Computed values

RPA@PBEsol//r2SCAN+rVV10 predicts that AlCl3 adsorbed on amorphous Si3N4 with 4.3 F and 4.3 NH per nm² (molecularly adsorbed at 0.86 per nm²) (remark: not checked against measurements; one small patch, and a learned potential made the glass; counts from the monomer, though the vapour can be largely dimers; the surface is metastable, as it has a lower form) has an Ead (negative values indicate attraction to the surface) of -1.54 eV.

r²SCAN predicts that N at the Cu(111)/Ru(0001) coincidence interface (replacing copper 0.2 Å away from the interface, one solute atom every 0.72 nm², ruthenium strained -2.7% and -2.7% to fit a 13:12 ratio of surface cells at 16.1° rotation) (remark: not checked against measurements; an idealized interface, with no sites tried inside the Ru; the solute relaxes over 1 Å off that site) has an E_seg relative to an interstitial site in bulk Cu (negative if bound) of -0.76 eV.

B2GP-PLYP-D3(BJ)//ωB97X-D3(BJ) gives the gas-phase dissociative electron attachment e⁻ + ZrCp(OH)2 → Zr(OH)2⁻ + Cp (remark: not checked against measurements) a thermodynamic threshold energy at 0 K of 4.16 eV.

HISS gives O interstitial defect in a low-density amorphous InGaZnO4 network (5.24 g cm⁻³) (site forming a peroxide in charge state 0, one O bonded to Ga (1.89 Å) and Zn (2.11 Å), the other to Ga (1.93 Å) and Zn (2.18 Å)) (remark: a learned potential made the glass; not checked against measurements, and a related check on crystals missed; a single hole may be bound too weakly; one site in one model; a lower form of another sort isn't counted) a transition level ε(0/-1) measured down from the CBM of 0.55 eV, a transition level ε(-1/-2) measured down from the CBM of 2.39 eV, a transition level ε(0/-1) measured from the VBM of 2.83 eV and a transition level ε(-1/-2) measured from the VBM of 0.99 eV.